Calculated properties

1. Li3BaCu2Si2 (space group R-3m): DFT (r2SCAN) formation energy -0.3 eV/atom
2. CaAuSb (space group P6₃/mmc): DFT (r2SCAN) net magnetic moment 0.0 μB/atom
3. NbSiAs (space group P4/nmm): linear response in PBEsol electron-phonon coupling λ 0.17
4. Ca5As3 (space group P63/mcm): r2SCAN+rVV10 formation energy -1.3 eV/atom
5. Sr₄NiAu (space group Pmc2₁): DFT (r2SCAN) volume 37 Å³/atom
6. Na₃Li₄Zn₃Cl₁₃ (space group P6₃): DFT (r2SCAN) net magnetic moment 0.0 μB/atom
7. Cs₂AgMoCl₆ (space group Fm3̄m): hybrid DFT (HSE06) formation energy -1.5 eV/atom
8. SrZrN₂ (space group R3̄m), temperature: 300: Boltzmann equation in PET-MAD, on a structure that the potential relaxed and DFT didn't share of the lattice thermal conductivity that is tunnelling between modes at 300 K by the Boltzmann equation in a learned potential 5 %, share of the heat-carrying phonons' scattering that is by four-phonon collisions at 300 K by the Boltzmann equation in a learned potential 16 %, free path beyond which half of the heat is carried at 300 K by the Boltzmann equation in a learned potential 11.8 nm
9. tin tungstate (space group Cc): DFT (r2SCAN) formation energy -2.0 eV/atom; vs measured: SnWO4 (phase not stated): formation enthalpy -1163 kJ/mol (298 K)
10. YScV₂O₈ (space group I4̄m2): DFT (r2SCAN) density 4.02 g/cm³, energy above competing phases 17 meV/atom, cohesive energy 6.55 eV/atom
11. LiCl (space group F-43m): r2SCAN+rVV10 largest coupling of a longitudinal thickness vibration 4.4 %, largest longitudinal piezoelectric strain coefficient 10.2 pC/N, largest longitudinal piezoelectric stress coefficient 0.29 C/m², largest longitudinal piezoelectric voltage coefficient 241.0 mV m/N, hydrostatic piezoelectric coefficient 0.0 pC/N, largest piezoelectric shear coefficient 17.7 pC/N
12. rubidium tin trichloride (space group P2₁/m): hybrid DFT (HSE06) calculated band gap 3.8 eV
13. Ti5C3O2 (space group R-3m): r2SCAN+rVV10 highest plasma frequency of any direction 5.46 eV, difference between the highest and the lowest plasma frequency 3.20 eV
14. Ag₂MnCl₄ (space group Cmmm): HSE06+D3 volume 23 Å³/atom
15. Cu4SI2 (space group P-3m1): hybrid DFT (HSE06) calculated band gap 1.2 eV
16. Rb₂BeSiO₄ (space group F4̄3m): PBE0 volume 13 Å³/atom
17. Be₄SiC₃ (space group R3̄m): DFT (r2SCAN) formation energy 0.0 eV/atom
18. NbFeB3 (space group Cmcm), wavelength: 450, thickness: 10: PBEsol, from the optical spectrum plasma energy of the free electrons 3.04 eV
19. Rb3BrF2 (space group P-3m1): DFT (r2SCAN) Fröhlich coupling α of the electrons 4.25, binding of the electrons' large polaron 119.3 meV, Fröhlich coupling α of the holes 13.06, mean energy of the longitudinal polar phonons 26 meV, electronic permittivity behind the polarons 2.26, static permittivity behind the polarons 6.1
20. Hf₂Ta₅In (space group P4/mmm): DFT (r2SCAN) volume 19 Å³/atom
21. ScZrB₂C (space group R3m): DFT-PBEsol phonon-limited resistivity at 300 K along the best direction 14.67 μΩ cm, ratio of the highest to the lowest resistivity by direction 1.22, phonon-limited resistivity at 77 K by Ziman's formula 0.64 μΩ cm, rise of the phonon-limited resistivity with temperature at 300 K 0.53 % per K, Drude lifetime of the electrons at 300 K 15.9 fs, plasma energy in PBEsol 4.44 eV
22. Na₃Pb₂Cl₇ (space group C2/m): r2SCAN+rVV10 formation energy -1.8 eV/atom
23. H-phase Ti₂AlN: DFT-PBEsol phonon-limited resistivity at 300 K along the best direction 16.46 μΩ cm, ratio of the highest to the lowest resistivity by direction 1.37, phonon-limited resistivity at 77 K by Ziman's formula 0.99 μΩ cm, rise of the phonon-limited resistivity with temperature at 300 K 0.46 % per K, Drude lifetime of the electrons at 300 K 19.1 fs, plasma energy in PBEsol 3.77 eV
24. TaNbSe (space group P4/nmm): r2SCAN+D4 volume 19 Å³/atom
25. KCrSbO6 (space group P21/m): DFT (r2SCAN) formation energy -1.8 eV/atom
26. IrTe₃ (space group R3̄c): hybrid DFT (HSE06) calculated band gap 0.0 eV
27. delafossite AgScO₂: DFT (r2SCAN) static dielectric constant 12
28. HgSbAsS₄ (space group P1): r2SCAN+rVV10 density 5.10 g/cm³, energy above competing phases 29 meV/atom, cohesive energy 2.92 eV/atom
29. magnesium indium telluride (space group I4̄2m), start: r²SCAN: derived from G₀W₀@r2SCAN calculated mismatch between the G0W0 gap and 1.7 eV 0.01 eV
30. CaPdAl (space group Pbcm): r2SCAN, from the optical spectrum plasma energy of the free electrons 3.81 eV
31. LaGaN2 (space group I-42d): DFT (r2SCAN) density-of-states mass of the electrons 1.81 mₑ, electron mass in the lightest direction 0.56 mₑ, electron mass in the heaviest direction 1.02 mₑ, electrons' distance to the next band at their edge 1.10 eV, density-of-states mass of the holes 3.37 mₑ, hole mass in the lightest direction 0.80 mₑ
32. Cs3BiO3 (space group P213): DFT (r2SCAN) electronic permittivity by r2SCAN 3.38